First-principles data

transition state for gas-phase ligand exchange between BBr3 and Zn(C2H5)2 to give BBr2CH2CH3 and Zn(C2H5)Br, on the S = 0 spin surface
functional: ωB97X-D3(BJ)
breaking boron–bromine bond distance: 1.94 Å
Mayer bond order of the scissile boron–bromine bond: 1.20
breaking zinc–carbon bond distance: 2.01 Å
Mayer bond order of the scissile zinc–carbon bond: 0.84
forming B–C bond length: 2.60 Å
MBO of the forming B–C bond: 0.17